DFT results

formula & space group & case & method & result \\
\hline
orthorhombic ReS8TiV2 & Pmm2, #25 & Pmm2 order with 0% unlike pairs & r2SCAN+D3(BJ) & net spin moment 0.17 Bohr magnetons per atom \\
rhombohedral F6HgPt & R-3, #148 & -0.8% uniaxial strain along [0001] & HSE06 & average volume per atom 15.1 A^3/atom \\